Calculated properties

DFT-r2SCAN predicts that Si: silicon with 1 Sb added and 3 Si removed, in charge state +1, structure 72db54 has an energy relative to the initial configuration of -0.91 eV.